| Formula | Space group | Case | Method | Result | lab value |
|---|---|---|---|---|---|
| Sc2Ga | P63/mmc | - | PET-MAD-S 1.6 (machine-learned potential) | elastic constant C44 51.50 GPa; ν (Hill average) 0.245; longitudinal wave velocity of the polycrystalline aggregate 5.675 km s⁻¹; polycrystalline transverse sound velocity 3.298 km s⁻¹; Debye temperature derived from elastic moduli 399.3 K | - |
| ZnTiCSe | R3m | - | SevenNet-l3i5 (machine-learned potential) | elastic constant C44 14.90 GPa | - |
| WO2Se | P4/mmm | - | PET-OMat-S (machine-learned potential) | elastic constant C44 46.99 GPa | - |
| ScTlSeTe | R3m | - | MACE-MPA-0 (machine-learned potential) | elastic constant C44 20.68 GPa; ν (Hill average) 0.249; longitudinal wave velocity of the polycrystalline aggregate 3.070 km s⁻¹; polycrystalline transverse sound velocity 1.773 km s⁻¹; Debye temperature derived from elastic moduli 190.0 K | - |
| ordered Hg0.2Cd0.8S | R3m | - | PET-OMat-S (machine-learned potential) | elastic constant C44 15.13 GPa; ν (Hill average) 0.351; longitudinal wave velocity of the polycrystalline aggregate 3.845 km s⁻¹; polycrystalline transverse sound velocity 1.840 km s⁻¹; Debye temperature derived from elastic moduli 207.1 K | - |
| Al2NP | P-3m1 | - | rVV10 | elastic constant C44 28.52 GPa | - |
| NbMnN | I-4m2 | - | MACE-MPA-0 (machine-learned potential) | elastic constant C44 75.97 GPa; ν (Hill average) 0.231; longitudinal wave velocity of the polycrystalline aggregate 5.575 km s⁻¹; polycrystalline transverse sound velocity 3.296 km s⁻¹; Debye temperature derived from elastic moduli 469.1 K | - |
| lanthanum nitride | Fm-3m | at the lattice parameters of PrN | DFT (PBE) | elastic constant C44 60.04 GPa; ν (Hill average) 0.327; longitudinal wave velocity of the polycrystalline aggregate 6.146 km s⁻¹; polycrystalline transverse sound velocity 3.117 km s⁻¹; Debye temperature derived from elastic moduli 410.3 K | unstrained LaN (Fm-3m): Debye temperature = 300 K (calorimetric) |
| ordered RuGe0.25Si0.75 | R3 | - | MACE-MPA-0 (machine-learned potential) | elastic constant C44 97.16 GPa | - |
| Au2PdIn | P3m1 | - | SevenNet-l3i5 (machine-learned potential) | elastic constant C44 32.50 GPa; ν (Hill average) 0.414; longitudinal wave velocity of the polycrystalline aggregate 2.945 km s⁻¹; polycrystalline transverse sound velocity 1.128 km s⁻¹; Debye temperature derived from elastic moduli 143.7 K | - |
| Zn2SnGeO6 | R3 | - | SevenNet-l3i5 (machine-learned potential) | elastic constant C44 71.91 GPa | - |
| CdZnC2S6 | R-3 | - | PET-OMat-S (machine-learned potential) | elastic constant C44 10.75 GPa; ν (Hill average) 0.361; longitudinal wave velocity of the polycrystalline aggregate 4.579 km s⁻¹; polycrystalline transverse sound velocity 2.134 km s⁻¹; Debye temperature derived from elastic moduli 267.0 K | - |